DFT results

Formula	Space group	Case	measured	Method	Remark	Result
tetragonal AlSc5Mg4	P4/mmm, #123	neutral antisite Sc on the Al sublattice, 40-atom host supercell, chemical potentials taken from the elemental phases	-	mBEEF	doubtful: it includes the strain energy of another functional's geometry	formation energy 1.52 eV
monoclinic BiCd2NaKSb	Cm, #8	-	-	PBEsol	-	density of states within about 0.4 eV of the Fermi level 0.104 states/eV per atom
3R-InSe	-	Ni on the In site (site 2 of 2), on 1 of 14 sublattice sites	undoped InSe (γ, R3m): band gap 1.26 eV (single crystal, 300 K, direct)	DSH	-	theoretical widest gap near the Fermi level 2.250 eV; largest spin moment on one atom 1.708 μB
Ga6AlAs7	R3	neutral Ga vacancy (site 2 of 2), 42-atom cell	-	HSE06	doubtful	theoretical widest gap near the Fermi level 1.276 eV; net spin moment of the cell 0.248 μB; largest spin moment on one atom 0.032 μB
orthorhombic TiBaO3	Amm2, #38	Cs on the Ba site, on 1 of 8 sublattice sites	undoped TiBaO3 (tetragonal, P4mm): band gap 3.2 eV	r²SCAN	-	theoretical widest gap near the Fermi level 2.806 eV; theoretical gap between filled and empty levels 0.000 eV
rhombohedral Al4CuNi2(11-20) slab	R-3m, #166	film thickness 4.1 Å	-	HSE06	-	density of states within about 0.2 eV of the Fermi level 0.406 states/eV per atom
trigonal Co5Ir2Ru3	P3m1, #156	Fe on the Co site (site 1 of 5), 20% Fe substitution	-	PBEsol	-	lattice constant a 2.640 Å; mean distance from the doped site to its 12 nearest neighbours 2.546 Å
monoclinic SnGeSi7C3	Cm, #8	-	-	r²SCAN	-	density 3.735 g/cm³; mean distance to the nearest neighbour 2.053 Å; lattice constant a 13.49 Å; lattice constant b 3.440 Å; lattice constant c 8.400 Å; β of the conventional cell 104.7 °
tetragonal Cu2AgPt	P4/mmm, #123	-	-	EV93	-	theoretical band gap 0.00 eV
orthorhombic Hg2Cd3SeTe4(100) slab	Imm2, #44	film thickness 9.1 Å	-	r²SCAN	-	electron affinity 4.11 eV
orthorhombic Ni6Pt4CoFe	Immm, #71	-	-	PET-OMat-S (machine-learned potential)	-	formation energy -0.11 eV/atom
hexagonal Sc6YLa	P-6m2, #187	neutral native Y interstitial, 24 atoms per supercell	-	MS0	-	density of states within about 0.4 eV of the Fermi level 1.340 states/eV per atom
tetragonal Ni4HfSi2	P42/mnm, #136	-	-	r²SCAN	-	density of states within about 0.4 eV of the Fermi level 0.716 states/eV per atom
rhombohedral ZrCrCN	R3m, #160	neutral missing N atom, 28-atom host supercell, chemical potentials taken from the elemental phases	-	r²SCAN	not the ground state	formation energy 2.53 eV
orthorhombic Ga2PdY(010) slab	Cmcm, #63	film thickness 10.0 Å	-	HSE06	-	theoretical band gap 0.00 eV
Si8C2Sn5Ge	I-42m	-	-	HSE06	doubtful: it includes the strain energy of another functional's geometry	formation energy 0.53 eV/atom
tetragonal Pd14CrTe	P4/mmm, #123	neutral missing Pd atom (site 1 of 5), 32-atom host supercell, chemical potentials taken from the elemental phases	-	HSE06	doubtful: it includes the strain energy of another functional's geometry	formation energy 1.47 eV
orthorhombic BiNbTi5Zr	Amm2, #38	-	-	r²SCAN	-	density 6.994 g/cm³; mean distance to the nearest neighbour 2.786 Å; lattice constant a 4.552 Å; lattice constant b 6.916 Å; lattice constant c 9.540 Å; mean distance from Ti to its 10 nearest neighbours 2.942 Å
trigonal NiBa2F6(0001) slab	P-3m1, #164	film thickness 9.0 Å	-	PBEsol+DMFT	-	largest lasting moment of a d shell in the paramagnet 1.926 μB; largest instantaneous moment of a d shell 1.945 μB
rhombohedral Zr3Y5N8	R-3m, #166	Hf on the Zr site, on 1 of 6 sublattice sites	-	r2SCAN+D3(BJ)+SOC	doubtful: it includes the strain energy of another functional's geometry	substitution energy 0.01 eV
tetragonal InP(001) slab	P42/mnm, #136	film thickness 6.2 Å	InP (F-43m): electron affinity 4.4 eV (approximate value)	HISS	-	electron affinity 4.30 eV
rhombohedral Ni2PdCo(11-20) slab	R3m, #160	film thickness 7.7 Å	-	PBEsol	-	density of states within about 0.2 eV of the Fermi level 1.426 states/eV per atom; spin polarisation near the Fermi level -72.73 %; largest spin moment on one atom 1.981 μB
tetragonal NiMoNb2	P4/mmm, #123	-	-	r²SCAN	-	volume 15.5 Å³/atom
triclinic Ni2Cu3FePd	P1, #1	-	-	r²SCAN	-	density 9.438 g/cm³; mean distance to the nearest neighbour 2.489 Å; lattice constant a 4.380 Å; lattice constant b 4.439 Å; lattice constant c 4.465 Å; mean distance from Cu to its 12 nearest neighbours 2.557 Å